First-principles data

ZrCuGeSb (P4/nmm) | DFT-PBE | volume per atom: 19.0 Å³/atom
orthorhombic ZnGeN2 | r²SCAN+rVV10 | calculated EP at the smallest direct gap: 3.12 eV